Simulation summary

Cu, V_{Cu}× defect, 27-atom cell, from the pure elements | AM05 (remark: doubtful: it includes the strain energy of another functional's geometry) | formation energy E_f 1.19 eV [observed: Cu (Fm-3m): vacancy formation energy = 1.28 eV (best value from quenching and positron annihilation)]
InGaAsSb (P3m1), Sb_{Ga}× defect, 36-atom cell, from the pure elements | DFT (PBEsol) (remark: doubtful) | formation energy E_f 1.63 eV
wurtzite InAs (P6₃mc), V_{In}× defect, under -3% of biaxial strain in the (0001) plane, 36-atom cell, In-rich | DFT (PBE) (remark: doubtful) | formation energy E_f 2.52 eV
CaScPt₄ (F4̄3m), Pt_{Sc}× defect, 24-atom cell, from the pure elements | SCAN (remark: doubtful: it includes the strain energy of another functional's geometry) | formation energy E_f 3.21 eV
Ru₂Pt₂NiAl₅ (P4mm), V_{Pt}× defect (next to 8 Al, 5 Pt and 1 Ru), 40-atom cell, from the pure elements | SevenNet-l3i5 (machine-learned potential) | formation energy E_f 1.43 eV
RuNiSi (Pm), V_{Ni}× defect (site 3 of 4), 24-atom cell, from the pure elements | DFT (PBEsol) | formation energy E_f 1.46 eV
Zn₆S₅Se (P3m1), V_{Zn}× defect (site 6 of 6), 36-atom cell, from the pure elements | PW91 (remark: doubtful: it includes the strain energy of another functional's geometry) | formation energy E_f 3.82 eV
Ti₃NbB₄ (Pm), Nb_{Ti}× defect (site 2 of 3), under -2.4% of biaxial strain in the (010) plane (on the ordered crystal's own axes), 32-atom cell, from the pure elements | AM05 (remark: doubtful: it includes the strain energy of another functional's geometry) | formation energy E_f -0.01 eV
MgO, V_{Mg}× defect, 54-atom cell, Mg-rich | PET-OMat-S (machine-learned potential) | formation energy E_f 7.84 eV
Ge₄S₂SeTe (Pm), V_{S}× defect (site 1 of 2), 32-atom cell, from the pure elements | DFT-LDA (remark: doubtful: it includes the strain energy of another functional's geometry) | formation energy E_f 2.75 eV
ScIn₃AlN₅ (R3m), Oᵢ× defect, 30-atom cell, from the pure elements | DFT (PBEsol) | formation energy E_f -0.85 eV
WMoSe₂Te₂ (P3m1), V_{Se}× defect (next to 3 Mo), 24-atom cell, from the pure elements | rev-vdW-DF2 | formation energy E_f 3.29 eV
SiSn (F-43m), neutral Li interstitial, 32-atom cell, Sn-rich | DFT (PBEsol) | formation energy E_f 0.04 eV
ordered Sn₀.₁₂₅Ge₀.₆₂₅Si₀.₂₅ (P3m1), V_{Sn}× defect, 32-atom cell, from the pure elements | SCAN | formation energy E_f 1.76 eV
ordered AlP₀.₅Sb₀.₅ (P4̄m2), Al_{P}× defect, 32-atom cell, from the pure elements | DFT (PBE) | formation energy E_f 2.89 eV
Ti2Mo2CN (I-4m2), neutral Mo vacancy, 30-atom cell, from the pure elements | MACE-MPA-0 (machine-learned potential) | formation energy E_f 2.40 eV
HfZrTiGeO₈ (I4̄), Oᵢ× defect, 24-atom cell, from the pure elements | DFT (PBEsol) | formation energy E_f 2.02 eV
ordered Sc₀.₅Ga₀.₅N (P3m1), Oᵢ× defect, 36-atom cell, from the pure elements | SevenNet-0 (machine-learned potential) | formation energy E_f -0.26 eV
Ga₂AsBi (C222), V_{Bi}× defect, under -1.5% of biaxial strain in the (110) plane (on the ordered crystal's own axes), 32-atom cell, from the pure elements | PBE+D3(BJ) (remark: doubtful: it includes the strain energy of another functional's geometry) | formation energy E_f 1.52 eV
ordered Cd₀.₅Mg₀.₅Te (P3m1), V_{Cd}× defect, 36-atom cell, from the pure elements | r²SCAN+D3(BJ)-ATM (remark: doubtful: it includes the strain energy of another functional's geometry) | formation energy E_f 3.22 eV
InGa2N3 (P3m1), neutral N vacancy (site 2 of 6), 36-atom cell, from the pure elements | DFT (PBE) | formation energy E_f 3.11 eV
Li₄Zn₄As₃P (P4̄3m), V_{Zn}× defect, 24-atom cell, from the pure elements | PET-OMat-S+D3(BJ) (machine-learned potential) | formation energy E_f 2.23 eV
ordered Ge₀.₅Si₂.₅N₄ (Pm), V_{N}× defect (site 8 of 8), 28-atom cell, from the pure elements | RPBE+D3 (remark: doubtful: it includes the strain energy of another functional's geometry) | formation energy E_f 3.03 eV
ordered Sn₀.₂₅Si₀.₂₅Ge₀.₅ (Pm), V_{Sn}× defect (site 1 of 3), 24-atom cell, from the pure elements | DFT (PBE) | formation energy E_f 1.99 eV
Hf₂CN (R3̄m), Nᵢ× defect, 28-atom cell, from the pure elements | PET-OMat-S (machine-learned potential) | formation energy E_f 2.65 eV
Mg₃Sb₂ (P3̄m1), Liᵢ× defect, 45-atom cell, Mg-rich | r2SCAN meta-GGA | formation energy E_f 0.13 eV
KCl (Immm), V_{Cl}× defect, under -1% of biaxial strain in the (110) plane, 32-atom cell, Cl-rich | DFT (PBE) | formation energy E_f 4.66 eV
HfMoAs₂ (Imm2), Oᵢ× defect, 36-atom cell, from the pure elements | WC (remark: doubtful: it includes the strain energy of another functional's geometry) | formation energy E_f -2.42 eV
MgTiCo₆C₂ (P4/mmm), V_{C}× defect, 40-atom cell, from the pure elements | SevenNet-0 (machine-learned potential) | formation energy E_f 1.02 eV
SnPb₃Se₄ (Pm3̄m), Sn_{Se}× defect (next to 4 Pb and 2 Sn), 32-atom cell, from the pure elements | r2SCAN meta-GGA | formation energy E_f 2.55 eV
Ti2TaNbRu4 (R-3m), neutral Nb-on-Ru antisite (next to 1 Nb, 3 Ta and 4 Ti), 32-atom cell, from the pure elements | PET-MAD-S 1.6 (machine-learned potential) | formation energy E_f 0.58 eV
BiSb3S2Te4 (Cm), neutral S vacancy (next to 3 Sb), 30-atom cell, from the pure elements | r²SCAN+D4 (remark: doubtful: it includes the strain energy of another functional's geometry) | formation energy E_f 1.46 eV